{"formula": "low-density a-InGaZnO4 (ρ = 5.53 g/cm³)", "case": "Zn atom (neighbours O at 1.84, 1.95, 2.06 and 2.15 Å; nearest metal Zn at 2.70 Å), sample 3, generated by quenching, no defect introduced", "xc": "LAK ΔSCF on r²SCAN geometries", "remark": "not checked against measurements; a learned potential made the glass", "ΔEB(Zn 2p) with respect to the pristine-film Zn average [eV]": 0.15}